First-principles data

[GGA-PBEsol] tetragonal YOCl (P4/nmm): electron effective mass = 0.52 electron masses
[TPSS] Sn3C2Ge (Cmc21): density of states within about 0.4 eV of the Fermi level = 0.273 states/eV per atom
[GGA-PBEsol] Cu2MgSnSe4 (I-42m): density = 5.135 g/cm³, mean distance to the nearest neighbour = 2.445 Å, lattice constant a = 5.778 Å, lattice constant c = 11.35 Å, mean distance from the Mg site to its 4 nearest neighbours = 2.584 Å; vs observed: density = 5.197 g/cm³ (tetragonal, polycrystal, calculated from X-ray cell), a = 5.721, c = 11.435 Å (tetragonal)
[GGA-PBEsol] LaBiO3 (R3c), -1% uniaxial strain along [0001]: computed band gap = 3.2 eV